1. BiMgIn [No. 129]: PBEsol elastic constant C44 2.65 GPa, Poisson's ratio (Voigt–Reuss–Hill average) 0.386
2. Co2RuTa [No. 123]: SevenNet-l3i5 (machine-learned potential) elastic constant C44 59.61 GPa, Poisson's ratio (Voigt–Reuss–Hill average) 0.403, polycrystalline longitudinal elastic wave velocity vl 4.738 km/s, transverse elastic wave velocity in the polycrystal 1.911 km/s, Debye characteristic temperature from elastic data 272.6 K
3. GaIn2N3 [No. 119]: PBEsol elastic constant C44 93.17 GPa, Poisson's ratio (Voigt–Reuss–Hill average) 0.310, empirical-model Hv 9.799 GPa, polycrystalline longitudinal elastic wave velocity vl 5.914 km/s, transverse elastic wave velocity in the polycrystal 3.104 km/s, Debye characteristic temperature from elastic data 428.6 K
4. RuIrGeV [P4mm]: MACE-MPA-0 (machine-learned potential) elastic constant C44 53.53 GPa, Poisson's ratio (Voigt–Reuss–Hill average) 0.366, polycrystalline longitudinal elastic wave velocity vl 5.084 km/s, transverse elastic wave velocity in the polycrystal 2.339 km/s, Debye characteristic temperature from elastic data 326.7 K
5. AgSrTeF [No. 129]: PET-OMAD-S (machine-learned potential) elastic constant C44 23.37 GPa, Poisson's ratio (Voigt–Reuss–Hill average) 0.320, polycrystalline longitudinal elastic wave velocity vl 3.499 km/s, transverse elastic wave velocity in the polycrystal 1.801 km/s, Debye characteristic temperature from elastic data 214.7 K
6. rock-salt LiCl [No. 225]: PBE elastic constant C44 25.06 GPa, Poisson's ratio (Voigt–Reuss–Hill average) 0.235, polycrystalline longitudinal elastic wave velocity vl 5.363 km/s, transverse elastic wave velocity in the polycrystal 3.154 km/s, Debye characteristic temperature from elastic data 404.6 K; vs measured: C44 24.95 GPa (B1, single crystal, 298 K, adiabatic), Poisson's ratio 0.217 (rock salt, 300 K, Hill average of single-crystal constants, ultrasonic pulse), longitudinal speed of sound 5.256 km/s (rock salt, 295 K, Hill average of single-crystal constants, ultrasonic pulse), transverse speed of sound 3.108 km/s (rock salt, 300 K, Hill average of single-crystal constants, ultrasonic pulse), Debye temperature 420 K (from measurements near half the Debye temperature)
7. IrAgCu2 [P3m1]: PET-OMAD-S (machine-learned potential) elastic constant C44 45.39 GPa, Poisson's ratio (Voigt–Reuss–Hill average) 0.344, polycrystalline longitudinal elastic wave velocity vl 4.520 km/s, transverse elastic wave velocity in the polycrystal 2.202 km/s, Debye characteristic temperature from elastic data 309.2 K
8. YKO2 [No. 166]: PET-OMAD-S (machine-learned potential) elastic constant C44 33.38 GPa, Poisson's ratio (Voigt–Reuss–Hill average) 0.243, polycrystalline longitudinal elastic wave velocity vl 6.013 km/s, transverse elastic wave velocity in the polycrystal 3.502 km/s, Debye characteristic temperature from elastic data 461.9 K
9. TiTa3C4 [No. 123]: PET-OMAD-S (machine-learned potential) elastic constant C44 123.8 GPa, Poisson's ratio (Voigt–Reuss–Hill average) 0.261, polycrystalline longitudinal elastic wave velocity vl 6.467 km/s, transverse elastic wave velocity in the polycrystal 3.676 km/s, Debye characteristic temperature from elastic data 552.0 K
10. GaTlPAs [No. 160]: PET-OMAD-S (machine-learned potential) elastic constant C44 25.07 GPa, Poisson's ratio (Voigt–Reuss–Hill average) 0.281, polycrystalline longitudinal elastic wave velocity vl 3.934 km/s, transverse elastic wave velocity in the polycrystal 2.171 km/s, Debye characteristic temperature from elastic data 246.7 K
11. HgZnSe2 [No. 156]: Stillinger-Weber (force field) elastic constant C44 17.43 GPa, Poisson's ratio (Voigt–Reuss–Hill average) 0.331, polycrystalline longitudinal elastic wave velocity vl 3.574 km/s, transverse elastic wave velocity in the polycrystal 1.798 km/s, Debye characteristic temperature from elastic data 204.5 K
12. rock-salt LaS [Fm-3m]: PBEsol+D3(BJ) elastic constant C44 23.01 GPa, unscreened plasma energy averaged over polarisation directions 6.093 eV, orientationally averaged ρλ figure of merit 10.68 10⁻¹⁶ Ω m², Poisson's ratio (Voigt–Reuss–Hill average) 0.296, polycrystalline longitudinal elastic wave velocity vl 5.171 km/s, transverse elastic wave velocity in the polycrystal 2.784 km/s
13. SrZn2As2 [P-3m1]: PET-OMAD-S (machine-learned potential) elastic constant C44 29.76 GPa, Poisson's ratio (Voigt–Reuss–Hill average) 0.249, polycrystalline longitudinal elastic wave velocity vl 4.307 km/s, transverse elastic wave velocity in the polycrystal 2.491 km/s, Debye characteristic temperature from elastic data 294.5 K
14. Ga2RuLi [No. 225]: LDA elastic constant C44 98.60 GPa, Poisson's ratio (Voigt–Reuss–Hill average) 0.345
15. SnCd3Te4 [No. 123]: PET-OMAD-S (machine-learned potential) elastic constant C44 15.34 GPa, Poisson's ratio (Voigt–Reuss–Hill average) 0.303, polycrystalline longitudinal elastic wave velocity vl 3.305 km/s, transverse elastic wave velocity in the polycrystal 1.758 km/s, Debye characteristic temperature from elastic data 193.0 K
16. Au2AgIn [P3m1]: PET-OMAD-S (machine-learned potential) elastic constant C44 31.83 GPa, Poisson's ratio (Voigt–Reuss–Hill average) 0.400, polycrystalline longitudinal elastic wave velocity vl 3.156 km/s, transverse elastic wave velocity in the polycrystal 1.287 km/s, Debye characteristic temperature from elastic data 164.9 K